First-principles data

formula & space group & theory & remark & formation enthalpy [eV per atom] \\
\hline
YAg$_2$Ga$_2$ & I4/mmm, #139 & DFT (LDA) & doubtful: it includes the strain energy of another functional's geometry & -0.4 \\
La6InPb2 & P-62m & DFT-HSE06 & - & -0.6 \\